DFT results

RuGa15Bi8P8 [P1] was studied in r2SCANh, where its ρ equals 6.38 g/cm3 and its E_hull (compound itself excluded from the hull) equals 163 meV atom⁻¹.

ordered CdSe0.75S0.25 [Pmn2_1, #31] was studied in DFT-r2SCAN, where its net magnetization equals 0.0 μB per atom.

Within DFT-r2SCAN, HfTa3C4 [Pm-3m, #221] is found to have a formation energy per atom of -0.8 eV/atom.

a (0 0 1)-oriented SrZnO2 surface [Pnma, #62] was studied in the study of adsorption in HSE06+D4 (starting from r2SCAN's structures), where its HSE06-D4 Ead of F equals 0.248 eV.